Computed values

When missing oxygen atom in a low-density amorphous InGaZnO₄ network of 5.53 g/cm³ (S5 (168-atom structural model)) is calculated with HSE06 (relaxed in HSE06) (remark: a learned potential made the glass; not checked against measurements; corrected for the glass's own relaxation), the long-range migration barrier from the lowest-energy site, charge state +2 is 1.52 eV.